{"formula": "pair of bare Mo(110) and, as its reference, amorphous Ta₂O₅ with 4.7 OH/nm²", "case": "initial uptake of MoO2Cl2 after the inhibitor bis(dimethylamino)dimethylsilane (100 Pa; a layer with a one-molecule gap in each cell wherever it stays), P_prec = 10 Pa", "xc": "transition-state theory on optB88-vdW//r2SCAN+rVV10 (no better than guessing on published processes)", "remark": "r2SCAN+rVV10 missed its lab check on sticking probabilities; first steps on ideal surfaces, not a film's selectivity; one patch of a glass that a learned potential made; the slab has a lower form; this approach missed its lab check on selectivity; uptake on Mo(110) is rough", "log10 of the uptake selectivity for Mo(110) over Ta₂O₅ (ratio of rates) at 250 °C": 3.2}